Calculated properties

Within r²SCAN+rVV10, a 4-atom Zn cluster on α-cristobalite SiO2(101) with 4.9 F per nm² (lowest form found, unreacted with the surface) (remark: this method missed its lab check) is found to have a binding energy per atom relative to isolated adatoms (positive = bound) of 0.30 eV, a binding energy of one atom to the rest of the adsorbed cluster, relative to an isolated adatom (positive if bound) of 0.80 eV, a formation energy per atom with respect to bulk metal of 1.25 eV, a per-atom atomization energy of the supported cluster, to free atoms and the bare surface of 0.43 eV and a reaction energy for dissociation into adsorbed fragments of 2 and 2 atoms of 1.04 eV.
Within PBEsol, polar o-HfO2 with 6.25% of the cations replaced by Lu and 1.56% of the O sites left vacant as compensation ((111) film at 0% biaxial strain, one quasi-random Hf30Lu2O63 cell, single domain, axis 1 the long one and 3 along the polarization as counted from fluorite) (remark: not checked against measurements) is found to have a C44 of 85 GPa, a C55 of 82 GPa and a C66 of 120 GPa.
Within PBEsol, Ru diffusion along the Σ5 (310)[001] symmetric tilt grain boundary in fcc Cu (remark: the same calculation in r2SCAN missed its lab check) is found to have an activation energy for diffusion along [001] (including any defect formation energy) of 1.36 eV.
A substitutional vanadium impurity at the Al site in copper dialuminide (I4/mcm, #140) was studied in PBEsol on r²SCAN geometries (remark: not checked against measurements), where its defect formation energy of dissolved V, chemical potentials fixed by bulk V and bulk Al equals 0.80 eV.
Within r²SCAN on r²SCAN+rVV10 geometries, 2H-WSe2 (P63/mmc) containing 2.0×10²¹ cm⁻³ substitutional Sb_Se defects (6.25% of Se sites) (bulk layered crystal, periodic array of neutral dopants, at the undoped r2SCAN+rVV10 lattice, no spin-orbit coupling) (remark: the same calculation in HSE06 missed its lab check) is found to have a conductivity effective mass of the undoped host with the same number of holes in the rigid-band model of 0.904 mₑ and an unscreened plasma energy of the undoped host in the rigid-band approximation at the same hole concentration of 1.75 eV.
the 1st intermediate of aq. Si-N cleavage by H3PO4 (SiF3-N(CH3)2, cluster model for SiCN) (3 further explicit waters, etchant at 1 mol/L, associative path; at this point: adduct) was studied in B3LYP-D4/C-PCM, where its Si–N distance to the leaving group equals 1.945 angstrom, its new Si–O bond length equals 1.655 angstrom and its angle of the new bond relative to the bond to the leaving group equals 91 deg.
Within rev-vdW-DF2, an ordered monolayer of the phosphonic acid C4H11O3P (R-PO(OH)2 → RPO3H* + H*, R = butyl, H* on a surface anion) on unpassivated (110) face of rutile-structured TiO2 (remark: this kind of calculation missed its lab check; sensitive to the slab's thickness; at one density or more, not every molecule is bonded to the surface; at one density or more, protons moved, so the layer isn't quite the equation's product) is found to have a grafting density σ with minimum energy per molecule (σ = 2.61, 3.49 or 5.23) of 2.61 molecules/nm².
Within RPBE//rev-vdW-DF2, the decomposition of surface-bound IrF4 to surface-bound IrF3 and fluorine adatom on Ir(100) is found to have a forward barrier Ea,fwd, referenced to the adsorbed reactant of 0.17 eV.
the gas-phase reaction NbCl5(py) + e⁻ → NbCl4(py)⁻ + Cl (py: pyridine) was studied in ωB97M-V//ωB97X-D3(BJ) (remark: not checked against measurements), where its thermodynamic energy threshold E_thr at 0 K equals 0.48 eV.
gaseous InMe3(py) (name: trimethyl(pyridine)indium) was studied in G0W0@ωB97X-D3(BJ)//ωB97X-D3(BJ) (remark: not checked against measurements), where its EB of occupied level 20 (numbered from the HOMO, degenerate levels grouped) equals 25.0 eV, its EB of occupied level 21 (numbered from the HOMO, degenerate levels grouped) equals 26.0 eV and its EB of occupied level 22 (numbered from the HOMO, degenerate levels grouped) equals 29.9 eV.
Ru on Ga's site in Ga3AlP4 (P-43m) (an ordered alloy) was studied in HSE06, where its zero-phonon energy for electron capture at a centre of charge +1 equals 1.44 eV, its relaxation energy for electron capture in charge state +1 equals 0.21 eV, its mean phonon energy ħω for electron capture at q = +1 equals 33 meV, its Huang–Rhys factor (lower bound) for electron capture in the +1 charge state equals 6.5, its classical activation energy for non-radiative electron capture by a centre of charge +1 equals 1.74 eV and its emission maximum assuming radiative electron capture by a center of charge +1 equals 1.22 eV.
Within rev-vdW-DF2, RhCl(CO)2/RhSi(011) (MnP-type, b < a < c setting, Si-terminated) with 20.2 Rh/nm² preadsorbed (1.58 nm² cell) (remark: the surface itself rearranges; an adsorbed state may be short-lived; it may split as it lands) is found to have a shortest bond from adsorbate Rh to surface Rh of 2.66 angstrom, a minimum bond length from adsorbed-species carbon to surface rhodium of 1.98 angstrom, a minimum bond length from adsorbed-species chlorine to surface rhodium of 2.45 angstrom, a maximum Rh-C bond length within the adsorbate of 2.10 angstrom, a maximum C-O bond length within the adsorbate of 1.19 angstrom and a length of the Rh–Cl bond in the adsorbed state of 2.71 angstrom.
the aqueous cleavage of the Si-O bond of SiH3-OH by water (helped by H3PO4) (3 further explicit waters, etchant at 1 mol/L, associative path) was studied in LC-ωPBE-D3(BJ)/SMD//B3LYP-D4 (remark: this method missed its lab check), where its Gibbs free energy barrier at 25 °C (largest rise from the reactants or any preceding minimum) equals 54.0 kJ mol⁻¹ and its lg(k/s⁻¹) per bond from Eyring theory at 25 °C and c(etchant) = 1 mol/L equals 3.3.
Within HSE06, the complex formed by a vacancy on the In sublattice and a substitutional Hf impurity at the In site in cubic indium oxide (charge -1, spin 1/2, on the In site with 6 O at a mean 2.18 Å and the In site with 6 O at a mean 2.19 Å, about C1 symmetry, nucleus: In with 6 O at 2.10 to 2.27 Å, 2.22 Å from the atom with the most spin) (remark: this charge is never the stable one; the sign means little, as η is near 1) is found to have a CQ(¹¹⁵In) of 193 MHz and an asymmetry parameter η of 0.99.
Within PBEsol on rescaled r²SCAN geometries, a suspended (111)-oriented film, 1.19 nm in thickness, of gold (Fm-3m, #225) (5 atomic layers, with 6.8 N atoms/nm² adsorbed in an ordered layer on the top face) (remark: not checked against measurements) is found to have an adsorption energy per N atom relative to ½ N2 (negative = bound, no ZPE) of 2.48 eV.
the reaction MoO2(acac)2* → MoO(acac)2* + O* on Mo(110) precovered with 9.1 O per nm² (1.75 nm² cell, acac: acetylacetonate) was studied in optB88-vdW//rev-vdW-DF2 (remark: the same calculation in rev-vdW-DF2 missed its lab check on clean surfaces' barriers; the saddle is mainly another motion than the bond's breaking; it binds differently on the clean surface), where its ΔETS relative to the clean surface (gas-phase reference for both) equals 1.11 eV.